[r2SCAN+U+rVV10] Br₄MgMn₂Pb₂Se₃ (C2/m): V/N = 25.9 Å^3/atom
[HSE] GaIn₃P₄ (I-42m): V/N = 24.2 Å^3/atom
[r²SCAN] CsNbO₆W (Cc): V/N = 15.8 Å^3/atom
[r2SCAN+rVV10] BiGaTe (R-3m): V/N = 32.9 Å^3/atom
[HSE] CaS₂Sr (R-3m): V/N = 25.3 Å^3/atom
[r2SCAN+rVV10] In₄N₄OZn (Cmc2₁): V/N = 14.7 Å^3/atom
[r2SCAN+rVV10] N₂ScZr (R-3m): V/N = 11.6 Å^3/atom
[r²SCAN] Al₅Ti (Cmmm): V/N = 15.8 Å^3/atom
[HSE] BiGeTe₃ (R-3): V/N = 36.5 Å^3/atom
[r2SCAN+rVV10] CuFNaSe (P4/nmm): V/N = 17.0 Å^3/atom
[r²SCAN] AlBe₂CuS₄ (I-4): V/N = 16.3 Å^3/atom
[r²SCAN] Co₂Pt (Pnma): V/N = 12.5 Å^3/atom